Calculated properties

Formula & Space group & Case & Method & Remark & Specific surface energy [J m-2] \\
\hline
Y$_{3}$CBi (011) surface & Cmcm & - & r2SCAN & - & 0.9 \\
InLa$_{3}$Te$_{6}$ (021) surface & Cmc2$_{1}$ & - & r²SCAN+rVV10 & - & 0.5 \\
NiAs-type scandium monotelluride (10$\bar{1}$1) surface & P6$_{3}$/mmc & - & r²SCAN+rVV10 & - & 1.0 \\
trigonal TbAl2Si2 & P-3m1 & (10-11) facet & r²SCAN+rVV10 & - & 1.0 \\
Sn$_{2}$NiSr (110) surface & Cmcm & NSP calculation & r²SCAN+rVV10 & - & 0.9 \\
monoclinic Ag1 Cu1 Ga2 Se2 Te2 & #5 & (001) slab & r²SCAN+rVV10 & - & 0.6 \\
ZrLu$_{2}$O$_{5}$ (023) surface & Cmcm & - & r2SCAN & - & 1.2 \\
BiPd$_{2}$Ca$_{2}$ (110) surface & Fdd2 & - & r2SCAN & - & 0.7 \\
NiInSb & F-43m & (331) surface, no spin & LDA & - & 0.9 \\
AgPN$_{2}$ (101) surface & I$\bar{4}$2d & - & r²SCAN+rVV10 & may be polar & 1.8 \\
Co$_{5}$Ti$_{3}$ (001) surface & Cmmm & - & r2SCAN & - & 2.4 \\
Cu2CdO4 & I41/a & (110) surface & r2SCAN & may be polar & 1.5 \\
Na2HgGeTe4 & I-42m & (310) surface & r2SCAN & - & 0.2 \\
La$_{2}$Te (112) surface & I4/mmm & - & PBEsol & - & 0.8 \\
Zr$_{5}$N$_{2}$ (001) surface & C2/c & - & r2SCAN & - & 2.2 \\
B2 AgMg (111) surface & Pm$\bar{3}$m & - & r2SCAN & - & 1.1 \\
Fe$_{3}$Zr$_{2}$Si (21$\bar{3}$0) surface & P6$_{3}$/mmc & - & r2SCAN & - & 2.4 \\
IrMgSb (331) surface & F$\bar{4}$3m & - & r2SCAN & - & 1.1 \\
NiBa$_{3}$O$_{4}$ (11$\bar{2}$0) surface & R3c & - & r2SCAN & - & 0.8 \\
Al$_{10}$Fe$_{2}$Y (100) surface & Cmcm & - & r2SCAN & - & 1.3 \\
NbTa$_{2}$B$_{2}$ (111) surface & P4/mbm & - & r2SCAN & - & 3.3 \\
NbTi$_{4}$Ge$_{3}$ (001) surface & I4/mcm & - & r2SCAN & - & 1.8 \\
InScS$_{3}$ (0001) surface & R3c & - & r²SCAN+rVV10 & - & 0.5 \\
CdMg$_{2}$Se$_{3}$ (13$\bar{3}$) surface & Cc & - & r2SCAN & - & 0.5 \\